Computed values

gaseous Si(NMe2)2(OiPr), name: bis(dimethylamido)(isopropoxo)silicon | binary-encounter-Bethe (BEB) theory on Hartree-Fock orbitals with an ωB97M-V threshold (remark: not checked against measurements) | Maxwellian electron-impact ionization rate coefficient at Te = 2 eV 9.9e-16 m³/s | Maxwellian electron-impact ionization rate coefficient at Te = 3 eV 5.9e-15 m³/s | Maxwellian electron-impact ionization rate coefficient at Te = 5 eV 3.5e-14 m³/s | Maxwellian electron-impact ionization rate coefficient at Te = 10 eV 1.8e-13 m³/s